DFT results

LDA run on Cu2Co2PtNi (space group P4/mmm), +1% biaxial strain in the (001) plane, other dimensions held finished: theoretical Eg = 0.00 eV
PET-OMat-S (machine-learned potential) run on ZnAu2Sn (space group Fm-3m) (remark: doubtful: the cell is unstable against strain in DFT) finished: elastic constant C11 = 64.93 GPa, elastic constant C12 = 76.93 GPa, elastic constant C44 = -29.14 GPa
r2SCAN+D3(BJ) run on BeAg2TiS4 (space group I-42m) finished: atomic volume = 19.9 Å³ per atom
LDA run on VIrPd (space group P63/mmc) (remark: doubtful: it includes the strain energy of another functional's geometry) finished: E_form = -0.18 eV/atom
PBEsol+D3 run on defect chalcopyrite cadmium indium telluride (space group I-4), at 3 GPa finished: theoretical Eg = 0.84 eV; vs experimental value: CdIn2Te4 (I-4) at ambient pressure: band gap 1.15 eV (293 K, indirect, unpolarized, optical absorption)
HSE run on Cs2NaSbBr6 (space group Fm-3m) finished: atomic volume = 37.5 Å³ per atom
r2SCAN+SOC run on RuAu (space group P-3m1) finished: N(E) within ~0.2 eV of EF = 0.756 states/eV per atom, average band velocity magnitude at EF = 4.820 10⁵ m/s
r²SCAN run on KMgBi (space group P4/nmm), at 8 GPa finished: lowest Γ-point phonon frequency excluding acoustic modes (imaginary reported as negative) = 63.47 1/cm
TM run on PtSO4 (space group I-4) finished: atomic volume = 11.9 Å³ per atom
r²SCAN run on Rb2CaZnF6 (space group Fm-3m) finished: conduction-band effective mass = 0.50 m_0
GGA-PBEsol run on Sc3Cu4Si2 (space group P-62m) finished: bulk resistivity at room temperature = 21.7 μΩ cm
DD-r2SCANH run on diyttrium trisulfide (space group Fddd) finished: theoretical Eg = 3.30 eV; vs experimental value: Y2S3 (monoclinic, P21/m): band gap 2.58 eV